First-principles data

## protonolysis reaction TaBr4I(g) + HI(g) → TaBr3I2(g) + HBr(g)
ωB97X-D3(BJ) results
ΔS‡ (298 K, 1 bar, singlet path, vs. separated reactants): -155.8 J/(mol K)
zero-point vibrational energy contribution to the enthalpy of activation from separated reactants along the singlet path: -3.5 kJ/mol

## the gas-phase oxidative addition Ru(PhEt) + H2S → RuH(PhEt)(SH), PhEt: ethylbenzene
ωB97X-D3(BJ) (ωB97X-V for some structures) results
entropy of activation at 298 K and 1 bar relative to the separated reactants on the triplet path: -143.0 J/(mol K)
zero-point vibrational energy (ZPVE) contribution to the enthalpy of activation from the isolated reactants on the triplet surface: 5.4 kJ/mol